Calculated properties

## Al2 As4 K1 S10 Tl1 (P1)
hybrid DFT (HSE06) results
calculated energy gap including spin-orbit interaction: 2.55 eV

## Hg1 Mg24 O32 Zn7 (P4/mmm)
hybrid DFT (HSE06) results
calculated energy gap including spin-orbit interaction: 2.56 eV

## TiGe23N32 (C2/m)
r²SCANh results
calculated energy gap including spin-orbit interaction: 2.93 eV
density: 6.53 g cm⁻³
energy above the convex hull of competing phases: 127 meV atom⁻¹

## As1 Mg3 N1 (Imma)
r²SCANh results
calculated energy gap including spin-orbit interaction: 2.46 eV
density: 3.63 g cm⁻³
energy above the convex hull of competing phases: -38 meV atom⁻¹

## Dy12 O41 Si10 Ti2 (C2/m)
hybrid DFT (HSE06) results
remark: 4f levels left out
calculated energy gap including spin-orbit interaction: 4.62 eV

## Ga15TiSn7IrO40 (P1)
r²SCANh results
calculated energy gap including spin-orbit interaction: 1.75 eV
density: 6.02 g cm⁻³
energy above the convex hull of competing phases: 95 meV atom⁻¹

## Ga6 Mg5 S6 Se9 Sn1 (P31m)
HSE06+D3 results
calculated energy gap including spin-orbit interaction: 0.58 eV
density: 4.42 g cm⁻³
energy above the convex hull of competing phases: 41 meV atom⁻¹

## O12 Te1 Tl4 W1 (P321)
hybrid DFT (HSE06) results
calculated energy gap including spin-orbit interaction: 1.71 eV

## Ag12 B6 Ga5 O24 Tl1 (C2)
r²SCANh results
calculated energy gap including spin-orbit interaction: 1.38 eV
density: 6.96 g cm⁻³
energy above the convex hull of competing phases: 80 meV atom⁻¹

## Hf29 N18 O32 Ti1 (Cm)
hybrid DFT (HSE06) results
calculated energy gap including spin-orbit interaction: 1.22 eV

## Ga3 Ir1 La4 O12 (P21/c)
hybrid DFT (HSE06) results
calculated energy gap including spin-orbit interaction: 3.73 eV

## Au8 In7 Se16 Sn1 (P-4)
HSEsol results
calculated energy gap including spin-orbit interaction: 1.42 eV
density: 6.93 g cm⁻³
energy above the convex hull of competing phases: 19 meV atom⁻¹